Calculations on Ga4AsSb3 (strain: +1.8%) with VASP (mBJ) yield a log10 of the direct eeh Auger coefficient of -27.99 cm⁶/s and a lowest X- or L-valley energy relative to the Γ conduction-band minimum of -0.144 eV. Calculations on Ga3InSb4 (strain: −2%) with golden rule with model ε(q) on k·p from HSE with spin-orbit coupling, exact exchange interpolated by composition yield a log10 of the direct eeh Auger coefficient of -29.54 cm⁶/s and a base-10 logarithm of the direct hole Auger coefficient of -27.40 cm⁶/s. With golden rule with model ε(q) on k·p from HSE with spin-orbit coupling, exact exchange interpolated by composition, we obtain for GaIn3As4 at +2% strain a log10 of the direct eeh Auger coefficient of -26.74 cm⁶/s and a base-10 logarithm of the direct hole Auger coefficient of -27.61 cm⁶/s. Calculations on AlIn3Sb4 at −1% strain with golden rule with model ε(q) on k·p from HSE with spin-orbit coupling, exact exchange interpolated by composition yield a log10 of the direct eeh Auger coefficient of -28.74 cm⁶/s and a base-10 logarithm of the direct hole Auger coefficient of -28.53 cm⁶/s.